| Formula | System | Theory | Remark | Result |
|---|---|---|---|---|
| bare m-HfO2(001) surface | Cl atom (bonded to Si; one of 2 alike) of intact adsorbed SiCl4, 0.95 nm⁻² coverage | PBEsol ΔSCF on r2SCAN+rVV10 geometries | not checked against measurements; the surface is metastable, as it has a lower form; at best metastable, as a reacted form is lower | Cl 2p3/2 binding energy minus that of Cl bonded to Si in gaseous SiCl4 -3.43 eV |
| wurtzite ZnO(10-10) face after fluorination to 11.9 F atoms per nm² | Cl atom (bonded to 2 Zn of the surface) of reacted AlMe2Cl (split into C2H6Al (on F, O and Zn) and Cl (on Zn)), 0.75 nm⁻² coverage | HSE06 ΔSCF on r2SCAN+rVV10 geometries | not checked against measurements; the surface is metastable, as it has a lower form; other products may be lower | Cl 2p3/2 chemical shift referenced to Cl bonded to Al in gas-phase DMAC (dimethylaluminum chloride) 0.20 eV |